Relaxed structures from a DFT study of the ligand transfer F* + B(CH3)3 → CH3* + BF(CH3)2, which hands CH3 to a top Al atom (originally bonded to 2 O and 2 F) on fluorinated α-Al2O3(0001), with 10.2 F per nm²

They can include metastable forms and reference structures, such as a clean host or a free molecule. Learned potentials proposed many of the starting structures, and made any amorphous part.

A slab (Al56BC3F28H9O70), relaxed in r2SCAN+rVV10 with the first 42 atoms held:
167
Lattice="12.5758 0 0 -6.2879 10.891 0 0 0 27.5" pbc="T T F"
F 8.126 1.446 6.001
F 3.639 3.002 6.001
F -0.848 4.56 6
F 7.23 6.113 6.001
F 2.74 7.672 6
F -1.755 9.225 6
F 6.331 10.783 6
Al 0.031 0.167 7.603
Al 8.114 1.724 7.604
Al 3.624 3.28 7.603
Al -0.867 4.836 7.604
Al 7.217 6.391 7.604
Al 2.726 7.947 7.604
Al -1.766 9.503 7.603
F 8.436 0.029 8.319
F 3.944 1.584 8.319
F -0.547 3.14 8.318
F 7.538 4.697 8.318
F 3.046 6.253 8.318
F -1.445 7.808 8.318
F 6.639 9.364 8.318
O 11.106 0.622 8.385
O 1.325 1.072 8.357
O 6.614 2.178 8.385
O 9.409 2.628 8.357
O 2.123 3.734 8.385
O 4.918 4.184 8.357
O -2.368 5.29 8.385
O 0.427 5.74 8.357
O 5.716 6.846 8.385
O -4.065 7.295 8.357
O 1.225 8.402 8.385
O 4.02 8.852 8.357
O -3.267 9.957 8.384
O -0.472 10.407 8.357
Al 5.508 1.033 9.221
Al 1.017 2.589 9.221
Al 9.102 4.145 9.221
Al 4.61 5.701 9.221
Al 0.118 7.257 9.221
Al -4.372 8.813 9.221
Al 3.712 10.369 9.221
Al 2.663 0.471 9.542
Al 10.747 2.026 9.543
Al 6.255 3.581 9.544
Al 1.765 5.137 9.543
Al -2.727 6.693 9.542
Al 5.357 8.249 9.544
Al 0.866 9.805 9.543
O 4.289 0.11 10.467
O 6.814 0.525 10.487
O 9.61 0.9 10.467
O -0.202 1.664 10.467
O 2.322 2.08 10.486
O 5.117 2.456 10.468
O 7.882 3.223 10.468
O 10.404 3.639 10.485
O 0.627 4.011 10.464
O 3.392 4.779 10.466
O 5.916 5.195 10.488
O 8.711 5.569 10.468
O -1.102 6.334 10.465
O 1.424 6.75 10.486
O 4.22 7.124 10.47
O 6.984 7.889 10.469
O -3.068 8.305 10.489
O -0.271 8.679 10.466
O 2.493 9.444 10.469
O 5.017 9.861 10.489
O -4.762 10.235 10.467
Al 0.016 0.011 11.294
Al 8.098 1.567 11.295
Al 3.605 3.122 11.297
Al -0.883 4.678 11.293
Al 7.2 6.232 11.296
Al 2.708 7.787 11.298
Al -1.781 9.346 11.295
Al 5.375 1.03 11.823
Al 0.887 2.588 11.823
Al 8.969 4.143 11.821
Al 4.473 5.698 11.824
Al -0.014 7.253 11.818
Al -4.503 8.811 11.821
Al 3.58 10.364 11.819
O 11.153 0.515 12.628
O 6.664 2.071 12.625
O 9.186 2.486 12.65
O -0.634 3.252 12.631
O 2.18 3.624 12.619
O 4.698 4.045 12.648
O -2.322 5.183 12.631
O 0.201 5.603 12.64
O 5.761 6.739 12.634
O 1.272 8.293 12.63
O -3.219 9.851 12.63
O -0.694 10.262 12.646
O 8.36 0.138 12.651
O 1.104 0.933 12.656
O 3.864 1.696 12.652
O 7.458 4.807 12.657
O 2.962 6.358 12.66
O 8.288 7.153 12.653
O -1.524 7.919 12.652
O 3.799 8.707 12.655
O 6.56 9.477 12.651
Al 2.736 0.575 13.589
Al 10.815 2.134 13.568
Al 6.314 3.677 13.586
Al 1.813 5.219 13.595
Al -2.656 6.792 13.577
Al 5.426 8.353 13.576
Al 0.931 9.906 13.576
Al 12.457 0.015 13.887
Al 7.961 1.558 13.889
Al 3.48 3.12 13.89
Al -0.999 4.668 13.887
Al 7.07 6.23 13.889
Al 2.574 7.776 13.89
Al -1.912 9.347 13.889
O 6.857 0.416 14.726
O 2.376 1.99 14.749
O 10.457 3.535 14.73
F 0.575 4.119 14.72
O 5.966 5.093 14.741
O 1.467 6.643 14.742
O -3.019 8.199 14.735
O 5.065 9.76 14.737
F 9.529 1.012 14.81
O -0.433 1.537 14.754
F 5.051 2.581 14.786
O 7.662 3.075 14.765
O 3.174 4.633 14.764
F 8.632 5.679 14.821
O -1.322 6.183 14.764
F 4.139 7.234 14.828
O 6.763 7.748 14.765
F -0.35 8.788 14.811
O 2.271 9.294 14.763
F -4.838 10.346 14.796
O -2.215 10.86 14.763
Al 8.957 3.984 15.504
Al 4.461 5.54 15.509
Al -0.035 7.095 15.512
Al -4.519 8.66 15.508
Al 3.559 10.211 15.501
Al 5.37 0.854 15.583
Al 0.884 2.318 15.609
F 1.042 1.112 16.98
F 0.694 3.325 17.029
F 8.956 4.188 17.124
F 4.442 5.727 17.132
F -0.055 7.364 17.123
F -4.519 8.912 17.121
F 3.529 10.479 17.113
C 5.404 1.133 17.481
H 11.101 1.793 17.78
H 5.092 2.143 17.76
H 6.413 0.995 17.879
H 4.748 0.437 18.011
B 0.705 2.061 18.159
H 2.855 2.503 18.496
C -0.772 1.879 18.611
C 1.951 2.273 19.063
H 11.695 0.971 19.21
H -1.093 2.717 19.233
H 2.149 1.367 19.643
H 1.788 3.083 19.776

A slab (Al56CF27H3O70), relaxed in r2SCAN+rVV10 with the first 42 atoms held:
157
Lattice="12.5758 0 0 -6.2879 10.891 0 0 0 27.5" pbc="T T F"
F 8.126 1.446 6.001
F 3.639 3.002 6.001
F -0.848 4.56 6
F 7.23 6.113 6.001
F 2.74 7.672 6
F -1.755 9.225 6
F 6.331 10.783 6
Al 0.031 0.167 7.603
Al 8.114 1.724 7.604
Al 3.624 3.28 7.603
Al -0.867 4.836 7.604
Al 7.217 6.391 7.604
Al 2.726 7.947 7.604
Al -1.766 9.503 7.603
F 8.436 0.029 8.319
F 3.944 1.584 8.319
F -0.547 3.14 8.318
F 7.538 4.697 8.318
F 3.046 6.253 8.318
F -1.445 7.808 8.318
F 6.639 9.364 8.318
O 11.106 0.622 8.385
O 1.325 1.072 8.357
O 6.614 2.178 8.385
O 9.409 2.628 8.357
O 2.123 3.734 8.385
O 4.918 4.184 8.357
O -2.368 5.29 8.385
O 0.427 5.74 8.357
O 5.716 6.846 8.385
O -4.065 7.295 8.357
O 1.225 8.402 8.385
O 4.02 8.852 8.357
O -3.267 9.957 8.384
O -0.472 10.407 8.357
Al 5.508 1.033 9.221
Al 1.017 2.589 9.221
Al 9.102 4.145 9.221
Al 4.61 5.701 9.221
Al 0.118 7.257 9.221
Al -4.372 8.813 9.221
Al 3.712 10.369 9.221
Al 2.663 0.47 9.542
Al 10.747 2.025 9.543
Al 6.255 3.581 9.543
Al 1.764 5.137 9.543
Al -2.727 6.693 9.543
Al 5.357 8.249 9.542
Al 0.866 9.805 9.542
O 4.288 0.11 10.466
O 6.814 0.525 10.486
O 9.61 0.9 10.467
O -0.203 1.666 10.468
O 2.321 2.082 10.487
O 5.118 2.456 10.466
O 7.883 3.222 10.467
O 10.406 3.637 10.488
O 0.627 4.012 10.467
O 3.39 4.778 10.467
O 5.915 5.194 10.488
O 8.712 5.567 10.468
O -1.101 6.333 10.468
O 1.423 6.749 10.488
O 4.22 7.124 10.467
O 6.984 7.889 10.468
O -3.068 8.305 10.487
O -0.271 8.678 10.466
O 2.493 9.445 10.468
O 5.017 9.861 10.488
O -4.763 10.235 10.466
Al 0.015 0.01 11.295
Al 8.098 1.566 11.297
Al 3.608 3.122 11.295
Al -0.884 4.677 11.295
Al 7.201 6.232 11.296
Al 2.709 7.79 11.295
Al -1.781 9.346 11.294
Al 5.376 1.03 11.823
Al 0.885 2.586 11.821
Al 8.966 4.141 11.822
Al 4.477 5.698 11.82
Al -0.014 7.254 11.82
Al -4.505 8.81 11.82
Al 3.579 10.366 11.82
O 11.153 0.515 12.629
O 3.863 1.698 12.644
O 6.663 2.071 12.624
O 2.169 3.627 12.63
O 4.694 4.045 12.646
O -2.323 5.182 12.63
O 5.762 6.74 12.63
O 1.272 8.294 12.629
O -3.22 9.849 12.626
O -0.695 10.262 12.643
O 8.357 0.139 12.65
O 1.103 0.929 12.651
O 9.186 2.486 12.651
O -0.627 3.251 12.653
O 7.455 4.806 12.655
O 0.203 5.597 12.651
O 2.967 6.364 12.652
O 8.288 7.152 12.65
O -1.524 7.918 12.651
O 3.797 8.709 12.65
O 6.56 9.475 12.652
Al 2.736 0.572 13.581
Al 10.81 2.126 13.579
Al 6.312 3.676 13.587
Al 1.831 5.237 13.578
Al -2.661 6.796 13.577
Al 5.424 8.351 13.578
Al 0.928 9.909 13.58
Al 12.46 0.008 13.889
Al 7.957 1.558 13.892
Al 3.482 3.116 13.89
Al -1.016 4.674 13.889
Al 7.068 6.228 13.89
Al 2.576 7.785 13.888
Al -1.913 9.348 13.889
O 6.852 0.418 14.729
O 2.369 1.978 14.732
O 10.452 3.534 14.736
O 5.96 5.092 14.737
O 1.469 6.644 14.734
O -3.021 8.202 14.732
O 5.063 9.757 14.735
F 9.533 1.013 14.805
O -0.425 1.522 14.763
F 5.047 2.583 14.782
O 7.66 3.076 14.763
F 0.547 4.123 14.811
O 3.167 4.634 14.761
F 8.634 5.68 14.811
O -1.323 6.189 14.763
F 4.141 7.236 14.811
O 6.763 7.745 14.763
F -0.348 8.792 14.802
O 2.27 9.299 14.762
F -4.843 10.349 14.807
O -2.216 10.861 14.755
Al 0.869 2.428 15.512
Al 8.95 3.985 15.511
Al 4.458 5.542 15.513
Al -0.032 7.101 15.511
Al -4.521 8.656 15.511
Al 3.561 10.209 15.512
Al 5.363 0.854 15.591
F 0.876 2.675 17.122
F 8.917 4.228 17.122
F 4.444 5.783 17.124
F -0.048 7.385 17.116
F -4.527 8.929 17.118
F 3.534 10.472 17.119
C 5.341 1.15 17.479
H 4.382 1.548 17.819
H 6.118 1.852 17.792
H 5.512 0.221 18.03
